Calculated properties

| Crystal | Symmetry | Functional | Remark | ΔEf [eV per atom] |
|---|---|---|---|---|
| Ce6Ga2ON | Fm-3m | MACE-MPA-0 (machine-learned potential) | - | -1.10 |
| ordered Mg0.5Hg0.5SnAs2 | I-4, #82 | DFT-LDA | - | -0.14 |
| intermetallic SrLaAu2Ga2 | P-3m1, #164 | hybrid DFT (HSE06) | - | -0.73 |
| scandium vanadium oxide ScVO4 | Cmcm, #63 | MS0 | - | -3.08 |
| barium calcium zinc oxide BaCa2ZnO4 | Cmmm, #65 | DFT (r2SCAN) | - | -2.51 |
| ordered Cd0.25Mg0.75Te0.25S0.25Se0.5 | Amm2, #38 | DFT (PBEsol) | - | -1.00 |
| intermetallic Y3PdCd2 | P4/mmm, #123 | mBEEF | - | -0.64 |
| Zr2NiPb | P21/m | MACE-MPA-0 (machine-learned potential) | doubtful: it relaxed to a cell whose proportions differ from the given one's by over 8% | -0.25 |
| intermetallic Cr2IrAu5 | I4/mmm, #139 | DFT (PBEsol) | - | 0.17 |
| TaNb2S6H3 | Cm, #8 | r2SCAN+D3(BJ) | - | -1.06 |
| ordered Cd0.75Mg0.25Se | R3m, #160 | r2SCAN+rVV10 | - | -0.90 |
| intermetallic Pt3Pd | I4/mmm, #139 | MACE-MPA-0 (machine-learned potential) | - | -0.02 |
| intermetallic PdNiCuSn | I-4m2, #119 | mBEEF | doubtful: it includes the strain energy of another functional's geometry | -0.30 |
| rubidium gold silver selenide Rb2AuAgSe2 | C2/m, #12 | MS2 | doubtful: it includes the strain energy of another functional's geometry | -0.69 |
| ordered Cs1.5Rb0.5NaSb | P3m1, #156 | hybrid DFT (HSE06) | - | -0.46 |
| ordered SnS0.4Se0.4Te0.2 | R3m, #160 | hybrid DFT (HSE06) | - | -0.34 |
| yttrium niobium germanide YNbGe | P4/nmm, #129 | hybrid DFT (HSE06) | doubtful: it includes the strain energy of another functional's geometry | -0.76 |
| rubidium sodium gold phosphide RbNa4AuP2 | R-3m, #166 | MS2 | doubtful: it includes the strain energy of another functional's geometry | -0.43 |
| hafnium tin oxide HfSnO4 | I4_1/amd, #141 | DFT (PBEsol) | - | -2.39 |
| Au2ZnSnS3Te | Cm | DFT (PBEsol) | - | -0.20 |
| beryllium cadmium telluride BeCd3Te4 | P3m1, #156 | r2SCAN+D3(BJ)-ATM | - | -0.44 |
| ordered Hf0.75Zr0.25S0.5SeTe0.5 | Cm, #8 | PET-OMat-S (machine-learned potential) | doubtful: it includes the strain energy of another functional's geometry | -1.27 |
| lutetium copper oxide LuCu2O4 | I4_1/a, #88 | DFT (r2SCAN) | - | -1.89 |
| intermetallic InSn2 | C2/m, #12 | DFT-LDA | - | 0.09 |